Relaxed structures from a DFT study of the etch step (*N)3Si(NH2) + HF(g) + H2O(g) → (*N)3SiF + H2O(g) + NH3(g) (HF replacing NH2, with H2O as the proton's relay) on amorphous Si3N4 with 4.3 NH2 and 4.3 NH per nm²

They can include metastable forms, forms that only their symmetry keeps from distorting, and reference structures, such as a clean host or a free molecule. Many lattices were held, and may come from another functional. Learned potentials proposed many of the starting structures, and made any amorphous part.

A slab (1 F, 31 H, 46 N, 1 O and 31 Si atoms), relaxed in r2SCAN+rVV10 with the first 39 atoms held:
110
Lattice="10.7284 0 0 0.5929 10.8538 0 0 0 25" pbc="T T F"
H 2.188 4.547 6
H 5.754 2.33 6.18
H 10.494 4.261 6.169
H 3.997 7.335 6.398
H 6.981 8.052 6.418
H 3.483 2.948 6.589
H 6.258 10.457 6.727
H 5.228 4.859 6.786
Si 1.007 4.577 6.898
H 1.956 8.568 7.009
H 10.335 1.802 7.179
N 3.734 6.919 7.282
Si 5.192 1.868 7.478
N 3.711 2.662 7.536
N 8.811 6.255 7.483
H 2.967 10.382 7.474
N 5.474 0.144 7.553
H 8.732 0.884 7.606
H 11.187 8.916 7.608
N 0.959 6.191 7.706
Si 7.428 7.49 7.714
N 8.138 0.096 7.828
Si 4.791 5.75 7.882
Si 2.231 7.385 7.867
N 10.335 8.554 8.019
N 1.193 3.546 8.275
Si 10.277 6.88 8.401
N 3.258 10.443 8.433
Si 10.619 2.415 8.501
N 6.178 6.616 8.522
Si 6.697 0.455 8.707
N 6.376 2.136 8.839
Si 2.889 3.427 8.774
Si 9.291 9.658 8.783
Si 8.696 4.95 8.914
N 7.897 8.588 8.904
N 9.094 3.269 8.985
N 3.942 4.813 9.137
N 2.371 7.853 9.543
Si 2.264 0.793 9.616
N 0.547 1.144 9.561
Si 3.484 9.264 9.628
Si 7.498 3.027 9.842
N 9.794 5.969 9.787
N 7.274 4.742 9.89
N 3.09 2.253 9.983
N 4.982 8.63 9.973
Si 6.638 8.933 10.029
Si 6.423 6.198 10.218
N 7.106 10.539 10.34
N 9.651 10.538 10.304
Si 3.925 5.085 10.822
N 3.432 10.557 10.811
Si 10.531 0.271 10.896
Si 1.965 7.075 11.108
N 6.978 7.617 11.122
N 5.006 6.277 11.243
N 2.308 5.344 11.317
N 7.785 2.451 11.458
Si 10 5.768 11.452
Si 8.435 10.355 11.505
Si 3.659 2.436 11.607
N 4.632 3.782 11.589
Si 4.755 7.954 11.592
N 0.98 9.678 11.596
N 10.494 4.132 11.841
N 0.386 7.045 11.766
N 4.742 1.268 12.248
N 3.06 7.984 12.152
N 10.482 1.356 12.265
Si 9.427 2.763 12.321
Si 1.425 4.213 12.323
N 8.973 8.875 12.325
Si 4.378 10.705 12.274
H 5.176 3.947 12.435
Si 10.643 8.578 12.415
Si 6.457 1.774 12.544
N 2.205 2.682 12.526
N 8.667 6.026 12.488
Si 7.916 7.538 12.542
N 5.253 9.279 12.6
Si 2.142 9.369 12.845
N 7.383 0.387 12.905
Si 1.268 1.383 13.246
N 2.944 10.83 13.322
H 8.98 5.75 13.439
H 5.876 9.161 13.398
H 3.643 6.866 13.641
H 7.861 10.656 13.723
N 6.193 2.935 13.786
H 4.494 5.6 13.765
N 0.863 8.799 13.864
N 9.117 3.078 13.968
N 1.409 4.808 14.048
N 7.092 7.757 14.05
H 6.989 3.452 14.135
H 2.231 5.384 14.275
O 3.999 6.231 14.304
H 6.322 7.136 14.284
H 9.319 3.976 14.416
H 0.44 5.291 14.388
H 5.495 2.741 14.49
H 8.662 2.4 14.56
H 1.477 3.961 14.63
H 0.919 8.117 14.609
F 9.948 5.647 14.827
H 7.74 7.751 14.833
N 0.922 1.783 14.877
H 10.705 2.064 15.095
H 1.298 1.148 15.566

A slab (1 F, 31 H, 46 N, 1 O and 31 Si atoms), relaxed in r2SCAN+rVV10 with the first 39 atoms held:
110
Lattice="10.7284 0 0 0.5929 10.8538 0 0 0 25" pbc="T T F"
H 2.188 4.547 6
H 5.754 2.33 6.18
H 10.494 4.261 6.169
H 3.997 7.335 6.398
H 6.981 8.052 6.418
H 3.483 2.948 6.589
H 6.258 10.457 6.727
H 5.228 4.859 6.786
Si 1.007 4.577 6.898
H 1.956 8.568 7.009
H 10.335 1.802 7.179
N 3.734 6.919 7.282
Si 5.192 1.868 7.478
N 3.711 2.662 7.536
N 8.811 6.255 7.483
H 2.967 10.382 7.474
N 5.474 0.144 7.553
H 8.732 0.884 7.606
H 11.187 8.916 7.608
N 0.959 6.191 7.706
Si 7.428 7.49 7.714
N 8.138 0.096 7.828
Si 4.791 5.75 7.882
Si 2.231 7.385 7.867
N 10.335 8.554 8.019
N 1.193 3.546 8.275
Si 10.277 6.88 8.401
N 3.258 10.443 8.433
Si 10.619 2.415 8.501
N 6.178 6.616 8.522
Si 6.697 0.455 8.707
N 6.376 2.136 8.839
Si 2.889 3.427 8.774
Si 9.291 9.658 8.783
Si 8.696 4.95 8.914
N 7.897 8.588 8.904
N 9.094 3.269 8.985
N 3.942 4.813 9.137
N 2.371 7.853 9.543
Si 2.261 0.792 9.616
N 0.545 1.154 9.574
Si 3.483 9.261 9.627
N 9.796 5.974 9.79
Si 7.485 3.032 9.852
N 7.276 4.748 9.897
N 3.096 2.256 9.981
N 4.979 8.633 9.981
Si 6.634 8.929 10.031
Si 6.42 6.206 10.221
N 7.103 10.535 10.332
N 9.641 10.545 10.303
Si 3.942 5.075 10.823
N 3.409 10.55 10.808
Si 10.513 0.285 10.901
Si 1.979 7.075 11.099
N 6.977 7.618 11.136
N 4.998 6.285 11.225
N 2.313 5.343 11.271
N 7.743 2.475 11.484
Si 10.024 5.77 11.453
Si 8.424 10.337 11.498
Si 3.668 2.44 11.6
Si 4.747 7.95 11.606
N 0.964 9.69 11.594
N 4.64 3.799 11.677
N 10.513 4.121 11.798
N 0.405 7.045 11.772
N 3.049 7.996 12.145
N 4.736 1.251 12.18
Si 1.436 4.198 12.241
N 10.447 1.371 12.281
Si 9.38 2.786 12.314
N 8.978 8.852 12.31
Si 4.364 10.707 12.259
Si 10.643 8.579 12.407
N 2.201 2.678 12.508
N 8.734 6.057 12.529
Si 6.423 1.748 12.582
Si 7.905 7.534 12.572
N 5.237 9.289 12.601
H 4.694 4.135 12.652
Si 2.141 9.386 12.827
N 7.355 0.351 12.89
Si 1.249 1.409 13.211
H 8.565 5.314 13.21
N 2.33 0 13.31
H 5.864 9.193 13.396
H 7.897 10.637 13.725
N 8.95 3.318 13.875
N 1.606 4.88 13.941
N 0.859 8.826 13.86
H 1.348 5.863 14.014
H 3.801 7.292 13.971
N 6.267 2.623 14.066
N 7.071 7.76 14.05
H 7.995 3.145 14.208
H 5.484 3.267 14.201
H 2.676 4.732 14.195
F 4.053 4.457 14.349
H 6.165 7.333 14.28
H 9.657 3.243 14.592
H 1.057 4.323 14.6
H 4.306 6.008 14.657
O 4.345 6.996 14.718
H 0.951 8.216 14.66
N 0.783 1.932 14.798
H 6.263 1.982 14.854
H 7.659 7.765 14.874
H 10.734 1.4 15.177
H 1.548 1.875 15.463
